Simulation summary

When the beryllium–fluorine complex (Be_Ga–F_i) in wurtzite gallium mononitride (charge -1, Cs symmetry, local vibrational mode: the highest of 7, shared by the defect's Be and F) is calculated with DFT-r2SCAN, the ν_harm(¹⁵N) − ν_harm(¹⁴N) for substitution of one N at a distance of 2.07 Å from the defect F is -1.7 cm⁻¹.
We ran DFT-r2SCAN on the sulfur–hydrogen complex (S_As–H_i) in CuAu-I ordered InGaAs2 (In and Ga in alternate (001) planes (the real alloy is mostly random), charge 0, Cs symmetry, local vibrational mode: the 2nd highest of 5, a bend or wag of H across its bond to Ga) and found that its deuterium isotopic shift Δν in the harmonic approximation (D substituted for the defect H) is -228.3 cm⁻¹ and its harmonic H/D frequency ratio with the defect's H replaced by D is 1.409.